Simulation summary

In3Ga3AsN5 (#6); PET-MAD-S 1.6 (machine-learned potential); shear modulus (VRH average) 45.54 GPa; Young's modulus (Voigt–Reuss–Hill average) 121.2 GPa; polycrystalline Poisson's ratio ν (Hill average) 0.331; speed of sound (longitudinal, polycrystalline) 5.387 km/s; polycrystalline transverse sound velocity 2.707 km/s; Debye temperature ΘD from the average sound velocity 362.1 K
K2Li2TiSe4 (#21); SevenNet-l3i5+D3(BJ) (machine-learned potential); shear modulus (VRH average) 9.38 GPa; Young's modulus (Voigt–Reuss–Hill average) 24.44 GPa; polycrystalline Poisson's ratio ν (Hill average) 0.303; speed of sound (longitudinal, polycrystalline) 3.162 km/s; polycrystalline transverse sound velocity 1.680 km/s; Debye temperature ΘD from the average sound velocity 190.4 K
Be2Zn5S5Se2 (R3m); PET-OMat-S (machine-learned potential); shear modulus (VRH average) 34.84 GPa; Young's modulus (Voigt–Reuss–Hill average) 89.47 GPa; elastic constant C11 116.8 GPa; elastic constant C12 44.91 GPa; elastic constant C13 38.95 GPa; elastic constant C33 143.9 GPa
Na2Se (P63/mmc); GGA-PBEsol; shear modulus (VRH average) 8.69 GPa; Young's modulus (Voigt–Reuss–Hill average) 23.52 GPa; polycrystalline Poisson's ratio ν (Hill average) 0.354; speed of sound (longitudinal, polycrystalline) 3.535 km/s; polycrystalline transverse sound velocity 1.681 km/s
CaHfCl6 (#148); GGA-PBEsol; shear modulus (VRH average) 11.61 GPa; Young's modulus (Voigt–Reuss–Hill average) 27.92 GPa; elastic constant C11 28.26 GPa; elastic constant C12 2.68 GPa; elastic constant C13 12.12 GPa
Föppl-structure lithium peroxide; PBEsol+D3(BJ); shear modulus (VRH average) 58.78 GPa; Young's modulus (Voigt–Reuss–Hill average) 143.2 GPa; elastic constant C11 185.0 GPa; elastic constant C12 64.38 GPa; elastic constant C13 19.71 GPa
CaIrP (#26); PET-OMat-S (machine-learned potential); shear modulus (VRH average) 36.75 GPa; Young's modulus (Voigt–Reuss–Hill average) 97.74 GPa; Γ-point frequency of the computational cell's topmost phonon branch 481.5 cm-1; polycrystalline Poisson's ratio ν (Hill average) 0.330; speed of sound (longitudinal, polycrystalline) 4.424 km/s; polycrystalline transverse sound velocity 2.230 km/s
CsMg4SbBi2 (#123); MACE-MPA-0+D3(BJ) (machine-learned potential); shear modulus (VRH average) 14.55 GPa; Young's modulus (Voigt–Reuss–Hill average) 37.04 GPa; elastic constant C11 49.92 GPa; elastic constant C12 20.77 GPa; elastic constant C13 17.81 GPa; elastic constant C33 35.58 GPa
Co5PtAl6 (#65); PET-OMat-S (machine-learned potential); shear modulus (VRH average) 63.62 GPa; Young's modulus (Voigt–Reuss–Hill average) 169.7 GPa; polycrystalline Poisson's ratio ν (Hill average) 0.334; speed of sound (longitudinal, polycrystalline) 5.865 km/s; polycrystalline transverse sound velocity 2.930 km/s; Debye temperature ΘD from the average sound velocity 425.5 K
Nb3Cr2Mo4 (#164), using the Nb3W2Mo4 cell parameters; GGA-PBEsol; shear modulus (VRH average) 78.86 GPa; Young's modulus (Voigt–Reuss–Hill average) 207.1 GPa; elastic constant C11 286.8 GPa; elastic constant C12 122.7 GPa; elastic constant C13 146.9 GPa; elastic constant C33 256.8 GPa
ZrNbC2 (P-3m1); PET-OMat-S (machine-learned potential); shear modulus (VRH average) 164.5 GPa; Young's modulus (Voigt–Reuss–Hill average) 403.9 GPa; elastic constant C11 458.1 GPa; elastic constant C12 133.4 GPa; elastic constant C13 150.4 GPa; elastic constant C33 438.7 GPa [observed: Zr0.5Nb0.5C (alloy, Fm-3m): Young's modulus = 451 GPa (before irradiation)]
In4CuO7 (#12); MACE-MPA-0 (machine-learned potential); shear modulus (VRH average) 28.85 GPa; Young's modulus (Voigt–Reuss–Hill average) 79.13 GPa; polycrystalline Poisson's ratio ν (Hill average) 0.371; speed of sound (longitudinal, polycrystalline) 4.775 km/s; polycrystalline transverse sound velocity 2.160 km/s; Debye temperature ΘD from the average sound velocity 299.4 K
Pb7S3Se3Te (#160); SevenNet-0 (machine-learned potential); shear modulus (VRH average) 20.48 GPa; Young's modulus (Voigt–Reuss–Hill average) 53.22 GPa; elastic constant C11 69.25 GPa; elastic constant C12 26.33 GPa; elastic constant C13 36.29 GPa; elastic constant C33 60.92 GPa
NbMo2O8 (C2/m); MACE-MPA-0 (machine-learned potential); shear modulus (VRH average) 22.79 GPa; Young's modulus (Voigt–Reuss–Hill average) 55.63 GPa; polycrystalline Poisson's ratio ν (Hill average) 0.220; speed of sound (longitudinal, polycrystalline) 4.116 km/s; polycrystalline transverse sound velocity 2.465 km/s; Debye temperature ΘD from the average sound velocity 318.2 K
NbRh4Al (#216); PET-OMat-S (machine-learned potential); shear modulus (VRH average) 71.41 GPa; Young's modulus (Voigt–Reuss–Hill average) 192.7 GPa; elastic constant C11 292.3 GPa; elastic constant C12 173.2 GPa; elastic constant C44 80.64 GPa; polycrystalline Poisson's ratio ν (Hill average) 0.349
CdZr3C2 (P63/mmc); PET-OMat-S (machine-learned potential); shear modulus (VRH average) 67.47 GPa; Young's modulus (Voigt–Reuss–Hill average) 169.9 GPa; elastic constant C11 257.6 GPa; elastic constant C12 72.71 GPa; elastic constant C13 55.40 GPa; elastic constant C33 191.4 GPa
CoTaMo4 (Cmmm); PET-OMat-S (machine-learned potential); shear modulus (VRH average) 81.33 GPa; Young's modulus (Voigt–Reuss–Hill average) 216.4 GPa; polycrystalline Poisson's ratio ν (Hill average) 0.331; speed of sound (longitudinal, polycrystalline) 5.370 km/s; polycrystalline transverse sound velocity 2.701 km/s; Debye temperature ΘD from the average sound velocity 361.8 K
In2TiFCl4 (P4/mmm); SevenNet-l3i5 (machine-learned potential); shear modulus (VRH average) 9.48 GPa; Young's modulus (Voigt–Reuss–Hill average) 24.39 GPa; elastic constant C11 24.83 GPa; elastic constant C12 6.29 GPa; elastic constant C13 14.78 GPa; elastic constant C33 80.89 GPa
Mg3Cd3Se5Te (#156); PET-OMat-S (machine-learned potential); shear modulus (VRH average) 9.90 GPa; Young's modulus (Voigt–Reuss–Hill average) 27.55 GPa; elastic constant C11 62.84 GPa; elastic constant C12 36.31 GPa; elastic constant C13 29.42 GPa; elastic constant C33 66.44 GPa
Cr7Si (#139); MACE-MPA-0 (machine-learned potential); shear modulus (VRH average) 105.9 GPa; Young's modulus (Voigt–Reuss–Hill average) 272.3 GPa; elastic constant C11 351.7 GPa; elastic constant C12 156.6 GPa; elastic constant C13 132.9 GPa; elastic constant C33 357.1 GPa
Fe2Mn3Pt2Ni (Amm2); PET-OMat-S (machine-learned potential) (remark: doubtful: it relaxed to a cell whose proportions differ from the given one's by over 8%); shear modulus (VRH average) 70.19 GPa; Young's modulus (Voigt–Reuss–Hill average) 174.2 GPa; polycrystalline Poisson's ratio ν (Hill average) 0.241; speed of sound (longitudinal, polycrystalline) 4.228 km/s; polycrystalline transverse sound velocity 2.469 km/s; Debye temperature ΘD from the average sound velocity 346.0 K
CoAg2 (#139); EAM (force field); shear modulus (VRH average) 47.02 GPa; Young's modulus (Voigt–Reuss–Hill average) 125.9 GPa; elastic constant C11 208.0 GPa; elastic constant C12 73.23 GPa; elastic constant C13 113.5 GPa; elastic constant C33 160.1 GPa
C18H4I4N4S4 (P-1); rVV10; shear modulus (VRH average) 7.36 GPa; Young's modulus (Voigt–Reuss–Hill average) 19.35 GPa; polycrystalline Poisson's ratio ν (Hill average) 0.315
NiAg7 (#139); EAM (force field); shear modulus (VRH average) 34.84 GPa; Young's modulus (Voigt–Reuss–Hill average) 94.64 GPa; elastic constant C11 136.8 GPa; elastic constant C12 100.7 GPa; elastic constant C13 97.78 GPa; elastic constant C33 135.7 GPa